isolated Li⁰–Mn⁰ atom pair, zero of energy at infinitely separated atoms, lowest electronic state obtained by scalar-relativistic MP2 (remark: not checked against measurements) => pair interaction energy at an interatomic distance of 0.07 Å 9426.7 eV, pair interaction energy at an interatomic distance of 0.1 Å 5560.4 eV, pair interaction energy at an interatomic distance of 0.125 Å 3912.3 eV, pair interaction energy at an interatomic distance of 0.15 Å 2892.3 eV, pair interaction energy at an interatomic distance of 0.2 Å 1714.6 eV, pair interaction energy at an interatomic distance of 0.25 Å 1076.5 eV
isolated Y⁰–Tl⁰ atom pair, zero of energy at infinitely separated atoms, lowest electronic state obtained by scalar-relativistic CCSD(T) (remark: not checked against measurements) => pair interaction energy at an interatomic distance of 0.45 Å 5160.5 eV, pair interaction energy at an interatomic distance of 0.5 Å 3679.0 eV, pair interaction energy at an interatomic distance of 0.6 Å 2015.5 eV, pair interaction energy at an interatomic distance of 0.7 Å 1186.3 eV, pair interaction energy at an interatomic distance of 0.8 Å 716.8 eV, pair interaction energy at an interatomic distance of 0.9 Å 440.5 eV
isolated Ar⁰–Cr⁰ atom pair, zero of energy at infinitely separated atoms, lowest electronic state obtained by scalar-relativistic CCSD(T) (remark: not checked against measurements) => pair interaction energy at an interatomic distance of 0.5 Å 880.0 eV, pair interaction energy at an interatomic distance of 0.6 Å 519.3 eV, pair interaction energy at an interatomic distance of 0.7 Å 309.0 eV, pair interaction energy at an interatomic distance of 0.8 Å 182.5 eV, pair interaction energy at an interatomic distance of 0.9 Å 114.7 eV, pair interaction energy at an interatomic distance of 1 Å 77.08 eV
isolated Mg⁰–Fe⁰ atom pair, zero of energy at infinitely separated atoms, lowest electronic state obtained by scalar-relativistic MP2 (remark: not checked against measurements) => pair interaction energy at an interatomic distance of 0.45 Å 854.7 eV, pair interaction energy at an interatomic distance of 0.5 Å 625.7 eV, pair interaction energy at an interatomic distance of 0.6 Å 359.8 eV, pair interaction energy at an interatomic distance of 0.7 Å 222.6 eV, pair interaction energy at an interatomic distance of 0.8 Å 142.1 eV, pair interaction energy at an interatomic distance of 0.9 Å 89.30 eV
isolated He⁰–N⁰ atom pair, zero of energy at infinitely separated atoms, lowest electronic state obtained by scalar-relativistic Hartree-Fock (remark: not checked against measurements) => pair interaction energy at an interatomic distance of 0.6 Å 23.09 eV, pair interaction energy at an interatomic distance of 0.7 Å 13.73 eV, pair interaction energy at an interatomic distance of 0.8 Å 9.277 eV, pair interaction energy at an interatomic distance of 0.9 Å 7.135 eV, pair interaction energy at an interatomic distance of 1 Å 6.035 eV, pair interaction energy at an interatomic distance of 1.1 Å 5.387 eV
isolated Cu⁰–Cs⁰ atom pair, zero of energy at infinitely separated atoms, lowest electronic state obtained by scalar-relativistic LDA (remark: not checked against measurements; the basis may hold a barely bound electron too tightly) => pair interaction energy at an interatomic distance of 0.4 Å 4499.6 eV
an isolated pair of neutral B atoms, lowest electronic state found, relative to the separate atoms by scalar-relativistic MP2 (remark: not checked against measurements) => pair interaction energy at an interatomic distance of 0.25 Å 444.7 eV, pair interaction energy at an interatomic distance of 0.3 Å 297.6 eV, pair interaction energy at an interatomic distance of 0.35 Å 206.4 eV, pair interaction energy at an interatomic distance of 0.4 Å 148.0 eV, pair interaction energy at an interatomic distance of 0.45 Å 109.7 eV, pair interaction energy at an interatomic distance of 0.5 Å 83.71 eV
isolated Al⁰–Ta⁰ atom pair, zero of energy at infinitely separated atoms, lowest electronic state obtained by scalar-relativistic PBE0 (remark: not checked against measurements; lacks spin-orbit coupling, which matters here) => pair interaction energy at an interatomic distance of 0.9 Å 175.8 eV, pair interaction energy at an interatomic distance of 1 Å 114.7 eV, pair interaction energy at an interatomic distance of 1.1 Å 74.04 eV, pair interaction energy at an interatomic distance of 1.2 Å 48.04 eV, pair interaction energy at an interatomic distance of 1.3 Å 31.37 eV, pair interaction energy at an interatomic distance of 1.4 Å 20.57 eV
isolated Ti⁰–Ge⁰ atom pair, zero of energy at infinitely separated atoms, lowest electronic state obtained by scalar-relativistic LDA (remark: not checked against measurements) => pair interaction energy at an interatomic distance of 0.25 Å 7651.1 eV, pair interaction energy at an interatomic distance of 0.3 Å 4957.9 eV, pair interaction energy at an interatomic distance of 0.35 Å 3399.3 eV, pair interaction energy at an interatomic distance of 0.4 Å 2427.4 eV, pair interaction energy at an interatomic distance of 0.45 Å 1703.5 eV, pair interaction energy at an interatomic distance of 0.5 Å 1207.7 eV
isolated Cl⁰–Sn⁰ atom pair, zero of energy at infinitely separated atoms, lowest electronic state obtained by scalar-relativistic CCSD(T) (remark: not checked against measurements) => pair interaction energy at an interatomic distance of 0.4 Å 2862.3 eV, pair interaction energy at an interatomic distance of 0.45 Å 2075.0 eV, pair interaction energy at an interatomic distance of 0.6 Å 916.5 eV, pair interaction energy at an interatomic distance of 0.7 Å 545.0 eV, pair interaction energy at an interatomic distance of 0.8 Å 329.6 eV, pair interaction energy at an interatomic distance of 0.9 Å 208.0 eV
isolated Sb⁰–Xe⁰ atom pair, zero of energy at infinitely separated atoms, lowest electronic state obtained by scalar-relativistic Hartree-Fock (remark: not checked against measurements) => pair interaction energy at an interatomic distance of 2.4 Å 4.124 eV, pair interaction energy at an interatomic distance of 2.6 Å 2.976 eV, pair interaction energy at an interatomic distance of 2.8 Å 2.007 eV, pair interaction energy at an interatomic distance of 3 Å 1.243 eV, pair interaction energy at an interatomic distance of 3.25 Å 0.679 eV, pair interaction energy at an interatomic distance of 3.5 Å 0.367 eV
an isolated pair of neutral Be and Tl atoms, lowest electronic state found, relative to the separate atoms by scalar-relativistic LDA (remark: not checked against measurements; lacks spin-orbit coupling, which matters here) => pair interaction energy at an interatomic distance of 0.7 Å 194.7 eV, pair interaction energy at an interatomic distance of 0.8 Å 119.7 eV, pair interaction energy at an interatomic distance of 0.9 Å 75.09 eV, pair interaction energy at an interatomic distance of 1 Å 48.25 eV, pair interaction energy at an interatomic distance of 1.1 Å 31.61 eV, pair interaction energy at an interatomic distance of 1.2 Å 20.94 eV
isolated V⁰–Cs⁰ atom pair, zero of energy at infinitely separated atoms, lowest electronic state obtained by scalar-relativistic PBE0 (remark: not checked against measurements) => pair interaction energy at an interatomic distance of 2.2 Å 1.349 eV, pair interaction energy at an interatomic distance of 2.4 Å 0.503 eV, pair interaction energy at an interatomic distance of 2.6 Å -0.015 eV, pair interaction energy at an interatomic distance of 2.8 Å -0.361 eV
isolated Ni⁰–Kr⁰ atom pair, zero of energy at infinitely separated atoms, lowest electronic state obtained by scalar-relativistic CCSD(T) (remark: not checked against measurements) => pair interaction energy at an interatomic distance of 1.4 Å 16.27 eV, pair interaction energy at an interatomic distance of 1.5 Å 10.14 eV, pair interaction energy at an interatomic distance of 1.6 Å 6.255 eV, pair interaction energy at an interatomic distance of 1.8 Å 2.524 eV, pair interaction energy at an interatomic distance of 2.2 Å 0.581 eV, pair interaction energy at an interatomic distance of 2.4 Å 0.315 eV
isolated He⁰–Mo⁰ atom pair, zero of energy at infinitely separated atoms, lowest electronic state obtained by scalar-relativistic Hartree-Fock (remark: not checked against measurements) => pair interaction energy at an interatomic distance of 2.2 Å 0.493 eV, pair interaction energy at an interatomic distance of 2.4 Å 0.329 eV, pair interaction energy at an interatomic distance of 2.6 Å 0.221 eV, pair interaction energy at an interatomic distance of 2.8 Å 0.148 eV, pair interaction energy at an interatomic distance of 3 Å 0.098 eV
isolated S⁰–Rh⁰ atom pair, zero of energy at infinitely separated atoms, lowest electronic state obtained by scalar-relativistic MP2 (remark: not checked against measurements) => pair interaction energy at an interatomic distance of 0.3 Å 5147.9 eV, pair interaction energy at an interatomic distance of 0.35 Å 3584.7 eV, pair interaction energy at an interatomic distance of 0.4 Å 2509.8 eV, pair interaction energy at an interatomic distance of 0.45 Å 1791.7 eV, pair interaction energy at an interatomic distance of 0.5 Å 1313.9 eV, pair interaction energy at an interatomic distance of 0.6 Å 752.8 eV
isolated In⁰–Pb⁰ atom pair, zero of energy at infinitely separated atoms, lowest electronic state obtained by scalar-relativistic LDA (remark: not checked against measurements; lacks spin-orbit coupling, which matters here) => pair interaction energy at an interatomic distance of 2 Å 2.553 eV, pair interaction energy at an interatomic distance of 2.2 Å -0.271 eV, pair interaction energy at an interatomic distance of 2.4 Å -1.690 eV, pair interaction energy at an interatomic distance of 2.6 Å -2.319 eV
isolated Si⁰–Hf⁰ atom pair, zero of energy at infinitely separated atoms, lowest electronic state obtained by scalar-relativistic CCSD(T) (remark: not checked against measurements) => pair interaction energy at an interatomic distance of 0.25 Å 9486.4 eV, pair interaction energy at an interatomic distance of 0.3 Å 6010.9 eV, pair interaction energy at an interatomic distance of 0.5 Å 1439.7 eV, pair interaction energy at an interatomic distance of 0.6 Å 783.7 eV, pair interaction energy at an interatomic distance of 0.7 Å 459.5 eV, pair interaction energy at an interatomic distance of 0.8 Å 288.0 eV
isolated Be⁰–I⁰ atom pair, zero of energy at infinitely separated atoms, lowest electronic state obtained by scalar-relativistic r²SCAN (remark: not checked against measurements) => pair interaction energy at an interatomic distance of 0.125 Å 9672.3 eV, pair interaction energy at an interatomic distance of 0.15 Å 7065.7 eV, pair interaction energy at an interatomic distance of 0.2 Å 4171.3 eV, pair interaction energy at an interatomic distance of 0.25 Å 2630.6 eV, pair interaction energy at an interatomic distance of 0.35 Å 1206.2 eV, pair interaction energy at an interatomic distance of 0.4 Å 872.2 eV
isolated Mg⁰–Cr⁰ atom pair, zero of energy at infinitely separated atoms, lowest electronic state obtained by scalar-relativistic r²SCAN (remark: not checked against measurements) => pair interaction energy at an interatomic distance of 0.15 Å 9995.7 eV, pair interaction energy at an interatomic distance of 0.2 Å 5701.2 eV, pair interaction energy at an interatomic distance of 0.25 Å 3589.7 eV, pair interaction energy at an interatomic distance of 0.3 Å 2443.6 eV, pair interaction energy at an interatomic distance of 0.35 Å 1685.5 eV, pair interaction energy at an interatomic distance of 0.4 Å 1168.5 eV
isolated Ca⁰–Nb⁰ atom pair, zero of energy at infinitely separated atoms, lowest electronic state obtained by scalar-relativistic PBE0 (remark: not checked against measurements) => pair interaction energy at an interatomic distance of 0.6 Å 842.0 eV, pair interaction energy at an interatomic distance of 0.7 Å 513.0 eV, pair interaction energy at an interatomic distance of 0.8 Å 316.0 eV, pair interaction energy at an interatomic distance of 0.9 Å 195.0 eV, pair interaction energy at an interatomic distance of 1 Å 124.7 eV, pair interaction energy at an interatomic distance of 1.1 Å 81.27 eV
isolated Ni⁰–Y⁰ atom pair, zero of energy at infinitely separated atoms, lowest electronic state obtained by scalar-relativistic MP2 (remark: not checked against measurements; less sure, as one determinant describes the pair poorly) => pair interaction energy at an interatomic distance of 1 Å 101.8 eV, pair interaction energy at an interatomic distance of 1.1 Å 60.36 eV, pair interaction energy at an interatomic distance of 1.2 Å 34.79 eV
isolated Ti⁰–Ir⁰ atom pair, zero of energy at infinitely separated atoms, lowest electronic state obtained by scalar-relativistic MP2 (remark: not checked against measurements) => pair interaction energy at an interatomic distance of 0.4 Å 4338.6 eV, pair interaction energy at an interatomic distance of 0.45 Å 3038.3 eV, pair interaction energy at an interatomic distance of 0.5 Å 2186.4 eV, pair interaction energy at an interatomic distance of 0.6 Å 1202.1 eV, pair interaction energy at an interatomic distance of 0.7 Å 675.4 eV, pair interaction energy at an interatomic distance of 0.8 Å 382.6 eV
an isolated pair of neutral B and Ba atoms, lowest electronic state found, relative to the separate atoms by scalar-relativistic Hartree-Fock (remark: not checked against measurements) => pair interaction energy at an interatomic distance of 1.6 Å 6.914 eV, pair interaction energy at an interatomic distance of 1.8 Å 3.173 eV, pair interaction energy at an interatomic distance of 2 Å 1.217 eV, pair interaction energy at an interatomic distance of 2.2 Å -0.002 eV